First-principles data

Compound  Space group  Case  Functional  Remark  Result
alpha-Al$_2$O$_3$  -  Ge$_{Al}$-O$_{i}$  PBE0  -  transition level above valence band (+2/+1) 1.39 eV; transition level above valence band (+1/-1) 4.11 eV; transition level above valence band (-1/-3) 6.41 eV
SnAg$_2$Se$_3$  Imm2  Al$_{Sn}$ center, optimal growth conditions for forming the defect  r2SCAN+rVV10 with HSE06 band edges  -  formation energy with Fermi level at valence band top (charge 0) 0.43 eV; formation energy with Fermi level at valence band top (charge -1) 0.52 eV
(100)-oriented Mo$_5$Bi$_{14}$O$_{36}$ surface  C2  BiO-terminated, with O beneath, from the bulk band edges  r²SCAN  -  electron affinity 3.43 eV
(010)-oriented Fe$_3$Si$_4$ surface  C2/m  Fe$_3$Si$_4$-terminated, with Fe$_3$Si$_4$ beneath  r²SCAN  -  tensile surface stress averaged over directions 1.6 N/m
RbAlSiO4  Pna21  B on Si's site, in the growth that favours it most  r2SCAN with HSE06 band edges  further charges may be stable  formation energy with Fermi level in mid gap 1.01 eV
CuLaTeS  P2$_1$/c  Mg$_{La}$ center  HSE  -  transition level above valence band (0/-1) 0.01 eV; transition level below conduction band (0/-1) 1.05 eV
SnK$_2$S$_6$O$_{21}$  P-3  V$_{O}$ center, on the 6g position, fractional coordinates 0.18, 0.75, 0.47  r2SCAN with HSE06 band edges  further charges may be stable  unpaired electrons (charge +1) 1; unpaired electrons (charge 0) 0.00
Nb$_3$TiO$_6$  R-3  self-trapped electron polaron  r²SCAN  no self-trapped carrier was found  trapping energy 0.00 eV